Computed values

formula; case; theory; remark; result
clean (110)-oriented NiAl surface; "Cl atom (in Cl4W; bonded to W, and to Al of the surface; one of 4 alike) of reacted WCl6 (split into Cl4W (on Al and Ni) and 2 × Cl (on Al and Ni)), areal coverage of 1.08 per square nanometer"; PBEsol ΔSCF on r2SCAN+rVV10 geometries; "its lab check passed, but had no case like this; other products may be lower"; Cl 2p3/2 core-level binding energy relative to EF (calibrated against one experimental peak) 198.92 eV
reaction Ni(CO)4(g) + SiH3CH3(g) → NiSi(s) + 4 CO(g) + H2(g) + CH4(g); -; CCSD(T) with measured sublimation enthalpies and rev-vdW-DF2's formation energy of the solid; -; 298 K reaction enthalpy 0.36 eV
loss of one O atom from adsorbed CH3C(N)(O)N to the Cu(111) surface, leaving CH3C(N)N* and O*; -; rev-vdW-DF2; not checked against measurements; surface reaction energy ΔE, each adsorbate in its own cell -1.20 eV
H2/fluorinated α-Al2O3(0001) (15.3 bridging F nm⁻²); undissociated, 0.73 molecules/nm²; r2SCAN+rVV10; -; "minimum nonbonded H(ads)···Al(surf) distance 3.49 Å; largest change in H-H bond length on adsorption 0.001 Å"